H_O in low-density a-InGaZnO4 (4.75 g/cm³), q = +1, μ₃-H with r(In–H) = 2.03, 2.07, 2.35 Å and shortest r(O···H) = 2.64 Å | DFT-r2SCAN (remark: a learned potential made the glass; this method's wavenumbers just missed their lab check) | highest harmonic vibrational frequency of H: 1044 cm^-1 | Q_B(H): -0.49 e